{"formula": "Ca₂GeO₄", "sg": "Fd3̄m", "xc": "r2SCAN+rVV10, averaged at 300 K", "mean hole effective mass m_h* [m₀]": 3.57}